DFT results

Compound  Space group  Functional  Remark  Mixing energy relative to Hf2ZrSSe5 and Hf2ZrSTe5 in the Cm structure [meV/atom]
Hf2ZrSTe3Se2  Cm  DFT (LDA)  doubtful: it includes the strain energy of another functional's geometry  5.284